First-principles data

Crystal, Symmetry, Method, Remark, Result
SrTe(100) (Fm-3m) grown on CsPbF3(100) (Pm-3m), -, r²SCAN+rVV10, -, work of separation 0.637 J m-2; shortest distance across the interface 2.52 angstrom; interfacial dipole 2.54 eV
Sc3AlO2, "P6_3/mmc, hexagonal", PBEsol, -, incompressibility 132 GPa
I41/amd LuPO4(100) on P63/mmc WSe2(0001), -, r²SCAN+rVV10, -, work of separation 0.362 J m-2; shortest distance across the interface 3.06 angstrom; interfacial dipole 0.192 eV
V(100) (Im-3m) grown on CuRhO2(01-12) (R-3m), -, r²SCAN+rVV10, this method failed a lab check: work of separation, work of separation 4.35 J m-2
GaP(100)–TiGe2 interface, -, r²SCAN with HSE06 band edges, this method failed a lab check: a barrier's change between two contacts on one III–V crystal; this method failed a lab check: a barrier's change between two nitrides or other such compounds on Si or Ge, n-SBH 1.14 eV; p-SBH 1.10 eV
MgCl2(0001) (P-3m1) grown on NbBO4(100) (I4_1/amd), -, r²SCAN+rVV10, -, work of separation 0.254 J m-2; shortest distance across the interface 3.12 angstrom; interfacial dipole -0.0430 eV
"InxGa1−xN (x = 0.25)–AlxGa1−xN (x = 0.75) heterointerface, coherently strained to (0001)-oriented GaN", -, HSE06 with spin–orbit coupling, this method failed a lab check: barrier for holes, valence band offset (In0.25Ga0.75N relative to Al0.75Ga0.25N) 0.690 eV
R-3c Al2O3(0001) on P-3m1 Mg3Sb2(10-11), -, r²SCAN+rVV10, -, work of separation 1.75 J m-2; shortest distance across the interface 2.00 angstrom; interfacial dipole 0.487 eV
P63/mmc Ti3AlC2(0001) on F-43m AlSb(100), -, r²SCAN+rVV10, -, shortest distance across the interface 2.67 angstrom; interfacial dipole 0.440 eV
"InAs1−xPx (x = 0.75)–AlxGa1−xSb (x = 0.25) heterointerface, coherently strained to (110)-oriented Al0.25Ga0.75Sb", -, HSE06 with spin–orbit coupling, -, conduction band offset (Al0.25Ga0.75Sb relative to InAs0.25P0.75) 0.944 eV; valence band offset (InAs0.25P0.75 relative to Al0.25Ga0.75Sb) -0.674 eV; computed Eg(InAs0.25P0.75) 0.598 eV; computed Eg(Al0.25Ga0.75Sb) 0.867 eV
"β-Al0.5In0.25Ga1.25O3–β-Al1.25In0.5Ga0.25O3 heterointerface, coherently strained to (010)-oriented β-Al1.25In0.5Ga0.25O3", -, a dielectric-dependent hybrid with spin–orbit coupling, -, conduction band offset (β-Al1.25In0.5Ga0.25O3 relative to β-Al0.5In0.25Ga1.25O3) 0.205 eV; computed Eg(β-Al0.5In0.25Ga1.25O3) 5.13 eV; computed Eg(β-Al1.25In0.5Ga0.25O3) 5.59 eV
CaAg(010) (Cmcm)/AlN(10-10) (P6_3mc), -, r²SCAN+rVV10 with HSE06 band edges, this method failed a lab check: a barrier's change between two metals on one substrate, n-SBH 2.49 eV; p-SBH 3.15 eV
BaSnO3/Ba0.5Pb0.5HfO3 on BaSnO3(001), -, a dielectric-dependent hybrid with spin–orbit coupling, this method failed a lab check: barrier for electrons, conduction band offset (Ba0.5Pb0.5HfO3 relative to BaSnO3) 2.32 eV
ZrSSe/MoS2 vdW heterojunction, -, r²SCAN+rVV10 with HSE06 band edges, this method failed a lab check: barrier for holes, valence band offset (MoS2 relative to ZrSSe) 0.108 eV
Sc3P, "Cmcm, orthorhombic", PBEsol, -, theoretical density 3.47 g/cm³; decomposition energy ΔEd (compound minus competing phases) -4 meV/atom; total DOS at the Fermi energy 1.15 per eV per atom
Na(100) (Im-3m)/MgSe2(100) (Pa-3), -, r²SCAN+rVV10 with HSE06 band edges, this method failed a lab check: a barrier's change between two metals on one substrate, n-SBH 1.02 eV; p-SBH 1.64 eV
KCl(100) (Fm-3m) grown on GeAsSe(001) (Pnna), -, r²SCAN+rVV10, -, work of separation 0.198 J m-2; shortest distance across the interface 3.35 angstrom; interfacial dipole -0.264 eV
Ru on BAs(110), -, r2SCAN, -, interfacial energy 1.45 J m-2
(0 4 1) Zr3P surface, "Cmcm, orthorhombic", r2SCAN, -, work function 3.5 eV
"P42/mnm MgF2(100) on R-3m LiRhO2(10-14), fit 2", -, r²SCAN+rVV10, -, work of separation 0.949 J m-2; shortest distance across the interface 1.83 angstrom; interfacial dipole 1.15 eV
Na3Zn2Al3S8, "P-4, tetragonal", r2SCAN, -, computed electronic band gap 3.1 eV
"Fm-3m NaCl(110) on C2/c Bi2Se3O10(110), fit 2", -, r²SCAN+rVV10, -, work of separation 0.370 J m-2; shortest distance across the interface 2.18 angstrom; interfacial dipole 0.260 eV
"InxGa1−xP (x = 0.4375)–ZnSe1−xTex (x = 0.3125) heterointerface, coherently strained to (110)-oriented GaAs", -, HSE06 with spin–orbit coupling, -, valence band offset (In0.4375Ga0.5625P relative to ZnSe0.6875Te0.3125) -0.110 eV; computed Eg(In0.4375Ga0.5625P) 1.94 eV; computed Eg(ZnSe0.6875Te0.3125) 1.94 eV
ZnSiAs2(101) (I-42d) grown on LiZnP(110) (F-43m), -, r²SCAN+rVV10, -, work of separation 0.730 J m-2; shortest distance across the interface 2.32 angstrom; interfacial dipole 0.643 eV
TiSi2(010) (Cmcm)/CuAlTe2(110) (I-42d), -, r²SCAN+rVV10 with HSE06 band edges, this method failed a lab check: a barrier's change between two metals on one substrate, n-SBH 1.35 eV; p-SBH 0.756 eV
BiI3(01-12) (R-3) grown on Si2N2O(110) (Cmc2_1), -, r²SCAN+rVV10, -, work of separation 0.533 J m-2; shortest distance across the interface 2.20 angstrom; interfacial dipole -0.478 eV
SrMg(110) (Pm-3m) grown on MgAl2O4(110) (Fd-3m), -, r²SCAN+rVV10, this method failed a lab check: work of separation, work of separation 1.51 J m-2
Li2CeP2(0001) (P-3m1) with a MgI2(0001) (P-3m1) overlayer, -, r²SCAN+rVV10 with HSE06 band edges, -, valence band offset (MgI2 relative to Li2CeP2) -2.93 eV; conduction band offset (MgI2 relative to Li2CeP2) -0.225 eV
Na4Mg3CdZn4Al4S16, "I-4, tetragonal", DD-r²SCANH with spin-orbit coupling, -, computed electronic band gap 4.7 eV
InSe(0001) (R3m) with a LaOF(101) (P4/nmm) overlayer, -, r²SCAN+rVV10 with HSE06 band edges, -, valence band offset (LaOF relative to InSe) -0.965 eV; conduction band offset (LaOF relative to InSe) 4.31 eV
CsK2YNb2O8, "P-3, trigonal", G0W0@r²SCAN (with r²SCAN's spin-orbit coupling added), -, "computed direct bandgap Eg,dir (G0W0 with SOC) 6.95 eV; smallest vertical gap minus band gap by single-shot GW including spin-orbit effects 0.05 eV"
(10-10) Hf6RuSb2 surface, "P-62m, hexagonal", r2SCAN, -, work function 3.9 eV